{"formula": "CaMg4Pd5", "sg": "P4/mmm", "xc": "r2SCAN", "E_f [eV/atom]": -0.68}
{"formula": "AgPdCl3", "sg": "C2/m", "xc": "r2SCAN+rVV10", "E_f [eV/atom]": -0.66}
{"formula": "Sc6Mn2In", "sg": "Immm", "xc": "r2SCAN", "E_f [eV/atom]": -0.15}
{"formula": "TiNi12Ge3", "sg": "P4/mmm", "xc": "r2SCAN", "E_f [eV/atom]": -0.30}
{"formula": "Cr2Pd8Si", "sg": "Immm", "xc": "r2SCAN", "E_f [eV/atom]": -0.26}
{"formula": "Fe5GeB2", "sg": "I4/mcm", "xc": "r2SCAN", "E_f [eV/atom]": -0.16}
{"formula": "BaFeGe3", "sg": "I4mm", "xc": "r2SCAN", "E_f [eV/atom]": -0.22}
{"formula": "RaLa2Mn2O7", "sg": "I4/mmm", "xc": "r2SCAN+U", "E_f [eV/atom]": -2.97}
{"formula": "MnNpSe3", "sg": "Cmcm", "xc": "r2SCAN", "E_f [eV/atom]": -1.35}
{"formula": "Li3TbDy2S6", "sg": "C2/m", "xc": "r2SCAN", "E_f [eV/atom]": -2.12}
{"formula": "Si", "sg": "P21/m", "xc": "r2SCAN", "E_f [eV/atom]": 0.09}
{"formula": "Sr3Rh8B6", "sg": "Fmmm", "xc": "r2SCAN", "E_f [eV/atom]": -0.63}
{"formula": "LiNpSeS", "sg": "R3m", "xc": "r2SCAN", "E_f [eV/atom]": -1.82}
{"formula": "Ba4MnPu3O12", "sg": "Fmm2", "xc": "r2SCAN", "E_f [eV/atom]": -3.09}
{"formula": "Rh3Ge2", "sg": "P-3m1", "xc": "r2SCAN", "E_f [eV/atom]": -0.52}
{"formula": "Y4AlSe2S", "sg": "P2/m", "xc": "r2SCAN", "E_f [eV/atom]": -1.66}